Computed values

IrNaCs2Cl6 (Fm-3m) | r2SCAN | direction-averaged hole mass mh (harmonic mean) 2.847 m_0 | frequency of the highest optical mode at Γ in the computed cell 326.9 cm-1
AgCaPO4 (I-4) | PBEsol | direction-averaged hole mass mh (harmonic mean) 4.670 m_0 | Voigt–Reuss–Hill shear modulus 7.70 GPa | E_Hill 22.16 GPa | c11 83.08 GPa | c12 57.96 GPa
ordered MgSe0.8Te0.2 (R3m) | PBEsol | direction-averaged hole mass mh (harmonic mean) 0.490 m_0 | Voigt–Reuss–Hill shear modulus 14.12 GPa | E_Hill 38.33 GPa | c11 68.23 GPa | c12 34.74 GPa
GaB4As5 (Cm) | LDA | direction-averaged hole mass mh (harmonic mean) 0.251 m_0
Pb3BaF8 (Pm-3m) | SCAN (remark: doubtful) | direction-averaged hole mass mh (harmonic mean) 3.920 m_0
Na2BaSnBr6 (R3) | r2SCAN+SOC (remark: doubtful) | direction-averaged hole mass mh (harmonic mean) 2.620 m_0
Lu3CuSb2Te2 (P-4m2) | PBEsol | direction-averaged hole mass mh (harmonic mean) 0.737 m_0
In2ScYN4 (Cm) | PBEsol | direction-averaged hole mass mh (harmonic mean) 0.563 m_0 | Voigt–Reuss–Hill shear modulus 104.6 GPa | E_Hill 262.9 GPa | Poisson's ratio νH in the Hill approximation 0.257 | longitudinal sound velocity vl (polycrystalline) 6.821 km s⁻¹
KGeP (R3m) | PBEsol | direction-averaged hole mass mh (harmonic mean) 0.335 m_0 | Voigt–Reuss–Hill shear modulus 26.95 GPa | E_Hill 65.82 GPa | c11 88.79 GPa | c12 22.42 GPa
In2CH2 (P-3m1) | r2SCAN (remark: doubtful) | direction-averaged hole mass mh (harmonic mean) 0.275 m_0
Sr2Si3GeO10 (P-1) | r2SCAN (remark: doubtful) | direction-averaged hole mass mh (harmonic mean) 2.441 m_0
SrSnS2 (Pmc21) | HSE06 | direction-averaged hole mass mh (harmonic mean) 0.118 m_0